Calculations on USnS3 (Pnma) with HSE06 yield a theoretical direct gap Eg^dir of 2.14 eV.

Calculations on MnInZrF7 (Cmcm) with r2SCAN+U yield a dE_g/dP of -52.3 meV/GPa, a theoretical slope of Eg versus the natural logarithm of volume of 3.50 eV, a d ln μ/d ln V of the magnetic moment μ of 0.01 and a K of 67.0 GPa.

Calculations on RbNa3Ag2Bi2 (Pm) with HSE06 yield a theoretical VBM–CBM gap of 0.7 eV.

With r2SCAN, we obtain for Sr2(Cl2)(SeO4)2 (C2/m) a theoretical direct gap Eg^dir of 2.77 eV.

Calculations on Pd5SnP (P4/mmm) with r2SCAN yield an ε″ (interband, 3 eV) of 11 and an ε″ (interband, 5 eV) of 6.2.

Calculations on RbAlSe2 (Fddd) with HSE06 yield a theoretical direct gap Eg^dir of 3.58 eV and a theoretical SOC-corrected band gap of 3.58 eV.

With r2SCAN, we obtain for Sc2MgP2 (P4/mbm) a density of electronic states at εF of 0.11 per eV per atom.

With r2SCAN, we obtain for Ni6GaSe2 (I4mm) a Se 4p orbital occupancy per atom of 4.5 and a mean energy of the filled selenium 4p states measured from the Fermi level of -5.17 eV.

Calculations on Sn2Se3S (Pm) with r2SCAN+rVV10 yield a modulus of rigidity (G) of 20.3 GPa, a modulus of elasticity of 50.6 GPa, a transverse contraction ratio of 0.24, a ρ of 5.49 g/cm3, a K of 24.5 GPa and a Ranganathan–Ostoja-Starzewski anisotropy index of 4.3.

With r2SCAN, we obtain for La5Ga2P (Pnma) a minimum La–P interatomic distance of 2.95 Å and a minimum La–Ga interatomic distance of 3.19 Å.

With r2SCAN, we obtain for TiAuZn4 (P6/mmm) a d ln μ/d ln V of the magnetic moment μ of 5.40 and a K of 117 GPa.

Calculations on SrCrZr2N4 (Cmcm) with r2SCAN yield a density of electronic states at εF of 0.31 per eV per atom.